Computed values

RPBE predicts that the (10-12) surface of ZrTaB4 in P6/mmm has a RPBE-calculated hydrogen adsorption energy ΔE_H* of -0.68 eV.
RPBE predicts that the (010) surface plane of Hf2N2Ti in C2/m, #12 has a RPBE-calculated hydrogen adsorption energy ΔE_H* of -0.805 eV.
RPBE predicts that the (100) surface plane of Ag2SSnTe2 in Cmc2_1, #36 has a RPBE-calculated hydrogen adsorption energy ΔE_H* of 0.63 eV.
RPBE predicts that CGaTa2 MAX phase in P6_3/mmc, #194 (remark: −0.10 eV on another face) has a RPBE-calculated hydrogen adsorption energy ΔE_H* of -0.98 eV.